Simulation summary

At the r²SCAN level, Chevrel-phase LaMo6S8 shows a crystal density of 5.71 g cm⁻³, an E_hull (compound itself excluded from the hull) of -62 meV atom⁻¹, an energy of cohesion of 5.21 eV per atom and a density of states at the Fermi level of 0.46 per eV per atom.